DFT results

| Formula | Symmetry | Functional | Result | expt. |
|---|---|---|---|---|
| Li9Cu4Cl7 | Cmmm | r²SCAN, from the optical spectrum | plasma energy of the free electrons 2.98 eV | - |
| monoclinic PoBr2 | P2_1/c, monoclinic | r²SCAN+rVV10 | net magnetic moment 0.00 μB/atom | - |
| hexagonal Ti5Si3O | P6_3/mcm, hexagonal | DFT (r2SCAN) | phonon-limited resistivity at 300 K 49.8 μΩ cm | - |
| ottemannite Sn2S3 | Pnma | HSE06+D3 | calculated least direct gap 1.06 eV; calculated band gap with spin-orbit coupling 1.02 eV; density 4.98 g/cm³; energy above competing phases 2 meV/atom | band gap 1.1 eV (single crystal, 300 K, indirect, XPS and IPES), density 4.87 g/cm³ (ottemannite, synthetic) |
| Rb2Ca2Si3O9 | Pc | DFT (r2SCAN) | formation energy -3.00 eV/atom | - |
| triclinic GaPSeS3 | P1, triclinic | DD-RSH-CAM with spin-orbit coupling | calculated excess of the least direct gap over the band gap by DD-RSH-CAM 0.46 eV | - |
| hexagonal NaPt2Zn3 | P6/mmm, hexagonal | DFT-PBE | net magnetic moment 0.00 μB/atom | - |
| triclinic Hg3PoBr4 | P1, triclinic | r²SCAN+rVV10 | net magnetic moment 0.00 μB/atom | - |
| tetragonal Rh2BeP2 | P4_2/nmc, tetragonal | DFT (r2SCAN) | density 6.16 g/cm³; energy above competing phases 267 meV/atom; cohesive energy 4.75 eV/atom; states at Fermi level 0.56 per eV per atom | - |
| LiNiAl2 | Fm-3m | phonons alone in r²SCAN, at 300 K | mean free path of electrons at 300 K in r2SCAN 21.7 nm | - |
| NaCaNbS4 | Pnma | DFT (r2SCAN) | net magnetic moment 0.00 μB/atom | - |
| cubic Mg2AgIn | Fm-3m, cubic | DFT (r2SCAN) | density 5.58 g/cm³; energy above competing phases 38 meV/atom; cohesive energy 2.31 eV/atom; states at Fermi level 0.30 per eV per atom | - |
| orthorhombic Cs2MgBr4 | Pnma, orthorhombic | DFT (r2SCAN) | formation energy -1.94 eV/atom | - |
| hexagonal HfTe | P-6m2, hexagonal | r²SCAN with spin-orbit coupling | mean spin splitting at the Fermi level in r2SCAN 113 meV | - |
| 2H-PbI2 | - | r²SCAN+rVV10 | Fröhlich coupling α of the electrons 2.13; binding of the electrons' large polaron 28.1 meV; Fröhlich coupling α of the holes 3.37; binding of the holes' large polaron 46.2 meV; static permittivity behind the polarons 16.6; mean energy of the longitudinal polar phonons 13 meV | - |
| monoclinic PbZn2PI3 | Pm, monoclinic | HSE06 with spin-orbit coupling | spin splitting at the conduction edge in HSE06 361 meV; band gap with spin-orbit coupling in HSE06 1.81 eV; share of the valence edge's spins on one axis in HSE06 96 %; spin splitting at the valence edge in HSE06 208 meV; Rashba coefficient of the valence edge in HSE06 1.45 eV Å; excess of the least direct gap over the band gap with spin-orbit coupling in HSE06 0.49 eV | - |